Ag4CuAuN2Te8 [P-4]
functional: PET-MAD-S 1.6 (machine-learned potential)
cell volume per atom: 26.3 Å³ per atom

HfZrSn2S8 [I-4m2]
functional: PET-MAD-S 1.6 (machine-learned potential)
remark: doubtful: the cell is unstable against strain in DFT
elastic constant C44: 22.47 GPa
VRH Poisson's ratio: 0.394
longitudinal wave speed c_L in a polycrystal: 4.955 km/s
speed of sound (shear waves, polycrystal): 2.072 km/s
Debye temperature from elastic constants: 242.8 K

BiAsTe3 [P21/m]
functional: HISS
theoretical electronic band gap: 0.91 eV

La2Ni2GeSi [P-6m2]
functional: PBEsol+DMFT
largest lasting magnetic moment of any d shell in the paramagnetic regime: 0.088 μ_B
maximum equal-time d-shell moment: 1.016 μ_B

Ta3WMo2 [P4/mmm], (101) surface, thickness t = 12.1 Å
functional: hybrid DFT (HSE06)
remark: doubtful: it includes the strain energy of another functional's geometry
E_surf: 3.43 J/m^2

AgI [P63mc], neutral vacancy on the iodine sublattice (site 2 of 2), 32-atom host supercell
functional: rVV10
remark: doubtful: the moment doesn't fit the electron count, so bands are partly filled on this k-mesh
theoretical widest band gap in the vicinity of the Fermi level: 0.559 eV
theoretical electronic gap between occupied and empty levels: 0.000 eV
experiment: undoped AgI (cubic): band gap = 2.8 eV

BaSrIrBiO6 [P1]
functional: DFT (PBEsol)
DOS within ~0.4 eV of E_F: 0.478 states/eV per atom
spin polarization P close to the Fermi level: -31.03 %
polycrystalline shear modulus in the Voigt-Reuss-Hill approximation: 38.29 GPa
Young's modulus (Voigt–Reuss–Hill average): 104.5 GPa
max. Γ phonon freq. (computed cell): 648.1 cm^-1
maximum local spin moment: 0.739 μ_B

PtNi3Cu2Al4 [P3m1], (11-20) surface, 4.0 Å film
functional: DFT (r2SCAN)
DOS within ~0.2 eV of E_F: 0.562 states/eV per atom

CaY2Ag6 [P6/mmm], neutral interstitial hydrogen atom, 27-atom host supercell
functional: hybrid DFT (HSE06)
DOS within ~0.4 eV of E_F: 0.466 states/eV per atom

YNbN2 [Pnma], (100) surface, thickness t = 14.0 Å
functional: DFT (r2SCAN)
theoretical electronic band gap: 0.00 eV

Y4Ga2N [I4/mmm], (001) surface, 22.3 Å film
functional: DFT (r2SCAN)
average nearest-neighbour interatomic distance: 2.578 Å
vertical distance between the film's topmost and bottommost nuclei: 19.96 Å
smallest interatomic separation: 2.320 Å

V8Au [I4/mmm], (101) surface, thickness t = 5.8 Å
functional: DFT (PBEsol)
E_vac − E_F: 3.96 eV

TiAu, (100)-cut slab, approximately 14 Å thick
functional: SOGGA
DOS within ~0.2 eV of E_F: 1.172 states/eV per atom
spin polarization P close to the Fermi level: 1.80 %
maximum local spin moment: 0.707 μ_B

Al7P2As3Sb2 [R3m], neutral As vacancy (site 3 of 3), 56-atom cell, from the pure elements
functional: MACE-MPA-0+D3(BJ) (machine-learned potential)
energy of formation: 3.43 eV

LaRhP [I41md], (110) surface, thickness t = 4.3 Å
functional: DFT (r2SCAN)
E_vac − E_F: 2.88 eV

SbTe [P-3m1], gallium substituting for antimony (site 2 of 3), x_Ga = 5.56%
functional: rev-vdW-DF2
theoretical electronic gap between occupied and empty levels: 0.000 eV

MgScNi [P4/mmm]
functional: SevenNet-0 (machine-learned potential)
remark: doubtful: it relaxed to a cell whose proportions differ from the given one's by over 8%
cell volume per atom: 17.9 Å³ per atom

Zr2NbSi2 [P4/mbm], (101) surface, thickness t = 11.4 Å
functional: DFT (PBEsol)
E_vac − E_F: 3.71 eV

Rh2NiIn3 [P-3m1], (10-10) surface, thickness t = 11.6 Å
functional: WC
DOS within ~0.2 eV of E_F: 0.554 states/eV per atom

TaNi5 [Cmmm], (100) surface, thickness t = 9.0 Å
functional: vdW-DF3-opt1
DOS within ~0.2 eV of E_F: 0.867 states/eV per atom

Ruddlesden-Popper Ba2SnO4 [I4/mmm], sodium substituting for tin, substitution level 1/5
functional: DFT (PBEsol)
net spin magnetization integrated over the cell: 3 μ_B

Ca2Pd4InSb3 [P-4m2]
functional: hybrid DFT (HSE06)
DOS within ~0.4 eV of E_F: 0.406 states/eV per atom

Al4PAsSb2 [P3m1]
functional: hybrid DFT (HSE06)
theoretical electronic band gap: 1.00 eV

Mn4PdPtNi6 [C2/m]
functional: DFT (PBEsol)
remark: doubtful: it relaxed to a cell whose proportions differ from the given one's by over 8%
cell volume per atom: 11.9 Å³ per atom